First-principles data

At the CCSD(T)//ωB97X-D3(BJ) level, the gas-phase dissociation CrOCl4 → CrCl4 + O (remark: not checked against measurements; some of this molecule's thresholds have a large triples correction) shows a bond dissociation energy at 0 K of 2.34 eV.

According to r²SCAN-D4//ωB97X-D3(BJ), the gas-phase dissociation MoCl(NCMe)2 → MoCl(NCMe) + MeCN (NCMe: acetonitrile) (remark: not checked against measurements; a ground state's spin is unsure) has a bond dissociation energy at 0 K of 2.13 eV.

At the CCSD(T)//ωB97X-D3(BJ) level, gas-phase loss of pyridine from BBr3(py) (py: pyridine) (remark: not checked against measurements) shows a bond dissociation energy at 0 K of 1.29 eV.

According to CCSD(T)//ωB97X-D3(BJ), the gas-phase dissociation Ta(NtBu)(OH) → Ta(NtBu) + OH (remark: not checked against measurements) has a bond dissociation energy at 0 K of 5.12 eV.